Task: estimate the CCSD(T) (PySCF, basis: cc-pV(T+d)Z) result for the insertion AlCl + H<sub>3</sub>Si–OH → H<sub>3</sub>Si–AlCl–OH.
Answer: insertion barrier ΔE‡ 47.83 kJ/mol

Q: What does CCSD(T) (Psi4, jul-cc-pV(D+d)Z) give for the insertion CCl(NH<sub>2</sub>) + H<sub>3</sub>Si–SiH<sub>3</sub> → H<sub>3</sub>Si–CCl(NH<sub>2</sub>)–SiH<sub>3</sub>?
A: The insertion barrier ΔE‡ is 55.26 kJ/mol.